DFT results

When Mn2Co in I4/mmm is calculated with r2SCAN, the ΔH_f is -0.23 eV atom⁻¹.